DFT results

Within r2SCAN+rVV10, Si-doped t-Hf0.5Zr0.5O2 (P42/nmc, 6.25% Si on cation sites) (polar-phase (001) in-plane lattice, ε∥ = -1%, this phase in its lowest-energy epitaxial orientation, single quasirandom Hf15Zr15Si2O64 supercell) (remark: the tetragonal cell is distorted, and is tetragonal only on average) is found to have a Bader charge of Si (average) of 3.31 e, a Bader charge of Hf (average) of 2.73 e, a Bader charge of Zr (average) of 2.70 e and a Bader charge of O (average) of -1.38 e. Within r2SCAN+rVV10, tetragonal (P42/nmc) ZrO2 with Si on 6.25% of the cation sites (clamped to the polar phase's (111) plane at -2% biaxial strain, in its own lowest orientation, one quasi-random Zr30Si2O64 cell) is found to have a Bader charge of Si (average) of 3.31 e, a Bader charge of Zr (average) of 2.69 e and a Bader charge of O (average) of -1.37 e. Within r2SCAN+rVV10, Si-doped t-HfO2 (P42/nmc, 6.25% Si on cation sites) (polar-phase (001) in-plane lattice, ε∥ = -1%, this phase in its lowest-energy epitaxial orientation, single quasirandom Hf30Si2O64 supercell) (remark: the tetragonal cell is distorted, and is tetragonal only on average) is found to have a Bader charge of Si (average) of 3.32 e, a Bader charge of Hf (average) of 2.73 e and a Bader charge of O (average) of -1.38 e.